DFT results

A Ga atom (neighbours O at 1.83, 1.83, 1.85 and 1.92 Å; nearest metal Zn at 3.02 Å) in low-density non-crystalline InGaZnO4 (mass density 5.24 g/cm³) (defect-free, quenched sample 6) was studied in r2SCAN (remark: not checked against measurements; a learned potential made the glass), where its initial-state gallium 1s core-electron binding energy minus its mean value in the film without defects equals -0.13 eV.

Within r2SCAN, a Ga atom (bonded to 5 O; 3.18 Å from the defect) at an O vacancy holding one H (charge +1; as H on metal; the missing O was bonded to 1 In and 2 Ga; nearest metals Ga at 2.0 Å, In at 2.0 Å, Ga at 2.4 Å, Ga at 3.5 Å and Zn at 3.5 Å) in amorphous In-Ga-Zn-O (In:Ga:Zn = 2:3:1) (remark: not checked against measurements; a learned potential made the glass; without the cell's charged background, about 0.2 eV higher per unit of positive charge; with the core hole its sign may differ) is found to have an initial-state gallium 1s core-electron binding energy minus its mean value in the film without defects of -0.23 eV and an initial-state ΔBE(Ga 1s) vs. the same atom without the defect of 0.11 eV.

Within r2SCAN, a Ga atom (with a share of the trapped electrons; neighbours O at 1.90, 1.90, 1.92 and 2.25 Å; nearest metal Ga at 2.48 Å; 1.78 Å from the defect) at an O vacancy (charge 0; the missing O was bonded to 4 Ga; nearest metals Ga at 1.5 Å, Ga at 1.8 Å, Ga at 2.3 Å, Ga at 2.3 Å and Ga at 3.4 Å) in a-Ga2O3 (remark: not checked against measurements; a learned potential made the glass; with the core hole its sign may differ) is found to have an initial-state gallium 1s core-electron binding energy minus its mean value in the film without defects of -0.20 eV and an initial-state ΔBE(Ga 1s) vs. the same atom without the defect of -0.12 eV.

Within r2SCAN, a Ga atom (bonded to 4 O; 3.47 Å from the defect) at interstitial H (charge +1; as a hydroxyl; nearest metals Ga at 2.4 Å, Zn at 2.5 Å, Zn at 2.6 Å, Zn at 3.1 Å and Ga at 3.2 Å) in amorphous In-Ga-Zn-O (In:Ga:Zn = 5:1:3) (remark: not checked against measurements; a learned potential made the glass; includes a lasting rearrangement of the glass; without the cell's charged background, about 0.2 eV higher per unit of positive charge; with the core hole its sign may differ) is found to have an initial-state gallium 1s core-electron binding energy minus its mean value in the film without defects of -0.22 eV and an initial-state ΔBE(Ga 1s) vs. the same atom without the defect of -0.10 eV.

A Ga atom (with a share of the trapped electrons; neighbours O at 1.86 and 1.90 Å; H at 1.99 Å; nearest metal Ga at 2.48 Å; 1.99 Å from the defect) at an O vacancy holding one H (charge -1; as H on metal; the missing O was bonded to 1 In, 1 Ga and 1 Zn; nearest metals Zn at 1.9 Å, In at 2.2 Å, Ga at 2.4 Å, Ga at 3.0 Å and Ga at 3.4 Å) in amorphous In-Ga-Zn-O (In:Ga:Zn = 2:1:1) was studied in r2SCAN (remark: not checked against measurements; a learned potential made the glass; metals trap two of the electrons, and in HSE06 such forms are almost never as stable as charge +1; includes a lasting rearrangement of the glass; without the cell's charged background, about 0.2 eV higher per unit of positive charge; with the core hole its sign may differ), where its initial-state gallium 1s core-electron binding energy minus its mean value in the film without defects equals 0.62 eV and its initial-state ΔBE(Ga 1s) vs. the same atom without the defect equals 0.45 eV.

Within r2SCAN, a Ga atom (bonded to 4 O; 3.25 Å from the defect) at an O vacancy (charge +2; the missing O was bonded to 2 In and 1 Ga; nearest metals Ga at 2.0 Å, Ga at 2.4 Å, In at 2.4 Å, In at 3.0 Å and Ga at 3.0 Å) in amorphous In-Ga-Zn-O (In:Ga:Zn = 1:3:2) (remark: not checked against measurements; a learned potential made the glass; includes a lasting rearrangement of the glass; without the cell's charged background, about 0.2 eV higher per unit of positive charge; with the core hole its sign may differ) is found to have an initial-state gallium 1s core-electron binding energy minus its mean value in the film without defects of 0.18 eV and an initial-state ΔBE(Ga 1s) vs. the same atom without the defect of 0.19 eV.

Within r2SCAN, a Ga atom (bonded to 4 O; 2.93 Å from the defect) at interstitial H (charge +1; as a hydroxyl; nearest metals In at 2.5 Å, In at 2.7 Å, In at 2.7 Å, Ga at 2.8 Å and Ga at 2.9 Å) in a-In-Ga-O (cation ratio In:Ga = 3:1) (remark: not checked against measurements; a learned potential made the glass; includes a lasting rearrangement of the glass; without the cell's charged background, about 0.2 eV higher per unit of positive charge; with the core hole its sign may differ) is found to have an initial-state gallium 1s core-electron binding energy minus its mean value in the film without defects of 0.06 eV and an initial-state ΔBE(Ga 1s) vs. the same atom without the defect of 0.14 eV.